Fe3MnSiB4 (P4_2mc, No. 105)
functional: DFT-r2SCAN
atomic volume: 8 Å3/atom

Pd5CoGe3 (Pmm2, No. 25)
functional: DFT-r2SCAN
atomic volume: 15 Å3/atom

CrZnF4 (P2_1/c, No. 14)
functional: r2SCAN+U
atomic volume: 12 Å3/atom

In3Pd11Co2S2 (I4/mmm, No. 139)
functional: DFT-r2SCAN
atomic volume: 15 Å3/atom

LaCo4Ru (Cmmm)
functional: DFT-PBEsol
atomic volume: 14 Å3/atom

RuMoHf (P2/m, No. 10)
functional: DFT-r2SCAN
atomic volume: 16 Å3/atom

AuCuAgNaS2 (Pbcm, No. 57)
functional: DFT-r2SCAN
atomic volume: 20 Å3/atom

NbRuO5 (P4/nmm, No. 129)
functional: r2SCAN+rVV10
atomic volume: 14 Å3/atom